DFT results

Q: What does r²SCAN give for K3(S2O7)(HSO4) (space group #14)?
A: The formation enthalpy is -1.8 eV/atom.

Task: estimate the r²SCAN result for La6Cu5Au intermetallic (space group #71).
Answer: nearest-neighbour La–Cu distance 3.12 angstrom and nearest-neighbour La–Au distance 3.21 angstrom

Q: What does r²SCAN give for NaCuPtO4 (sodium copper platinum oxide) (space group #74)?
A: The effective mass of electrons is 7.80 m0.

Q: What does r²SCAN give for Sc6WSb2 (space group P-62m) (remark: metallic, and in good metals electrons carry most of the heat)?
A: The Pugh ratio (K/G) is 1.62, the longitudinal sound velocity is 5.01 km s⁻¹, the transverse elastic wave velocity vt is 2.92 km s⁻¹, the Debye sound velocity vD is 3.24 km s⁻¹, the TD is 339 K and the κL,min is 0.75 W m-1 K-1.

Q: What does r²SCAN give for Ti4NbN (titanium niobium nitride) (space group #15)?
A: The density of states at the Fermi level is 0.74 per eV per atom.

Q: What does r²SCAN give for Pt3Al5Si (platinum aluminum silicide) (space group #15)?
A: The electric field gradient Vzz at Si is 0.69 ×10²¹ V/m² and the asymmetry parameter η of the Si EFG tensor is 0.19.

Q: What does r²SCAN give for Mg3RhGa intermetallic (space group #63)?
A: The ħω_p (intraband, unscreened) is 4.25 eV, the lowest of the three principal unscreened plasma energies is 3.08 eV, the energy of the lowest plasmon mode is 13.23 eV, the localized surface plasmon resonance quality factor −ε1/ε2 at 633 nm is 0.32, the solar absorptance at zero transmittance is 39 % and the visible light transmission (VLT) through a 10 nm film is 25 %.

Task: estimate the r2SCAN+U+rVV10 result for C4H6MnO6 (space group #19).
Answer: shear modulus 12.8 GPa, Young's modulus of elasticity 33.8 GPa, lateral contraction ratio ν 0.33, mass density 2.15 g/cm³, incompressibility K 30.7 GPa and universal anisotropy factor AU 0.89

Task: estimate the r2SCAN+rVV10 result for Cs2LaCeS4 (cesium lanthanum cerium sulfide) (space group #164).
Answer: mn* parallel to the (001) plane 0.81 m0 and effective electron mass in the c direction 0.72 m0

Task: estimate the r2SCAN+rVV10 result for Ba2SrYS4 (space group P2/m).
Answer: electric field gradient Vzz at Sr 2.51 ×10²¹ V/m², asymmetry parameter η of the Sr EFG tensor 0.52, Sr quadrupolar coupling magnitude 18.5 MHz, highest-frequency Sr NQR line 3.02 MHz, electric field gradient Vzz at Y 1.86 ×10²¹ V/m² and asymmetry parameter η of the Y EFG tensor 0.64

Task: estimate the r²SCAN result for EuTa2O6 (space group P4/mmm).
Answer: bulk modulus 219 GPa

Task: estimate the r²SCAN result for Y3AgIn intermetallic (space group #63).
Answer: 5p orbital population per In atom (occupied states) 2.7 and mean energy of the filled indium 5p states measured from the Fermi level -1.81 eV

Q: What does r2SCAN shifted to the HSE06 gap give for KCrTeO6 (space group P312)?
A: The long-wavelength limit of the optical refractive index n∞ is 2.01, the ε∞ is 4.05, the refractive index at 589 nm is 2.13, the optical anisotropy Δn in the long-wavelength limit is 0.180, the birefringence at 589 nm is 0.257 and the optical absorption edge at 1 μm⁻¹ (direct transitions only) is 2.61 eV.

Q: What does r2SCAN shifted to the HSE06 gap + SOC give for TlPbI2Cl (space group Cmcm)?
A: The refractive index at 589 nm for light polarized along a is 2.95, the index of refraction for b-polarized light (589 nm) is 2.83 and the refractive index nc at 589 nm is 2.52.

Q: What does r²SCAN give for Sc2NSe (space group R-3m)?
A: The C_abs/V of a small sphere in water (400–700 nm) is 14 μm²/μm³ and the C_abs/V of a small sphere in water (700–1350 nm) is 12 μm²/μm³.

Task: estimate the r²SCAN result for HfTiZnAl (space group P4mm).
Answer: computed energy band gap 0.0 eV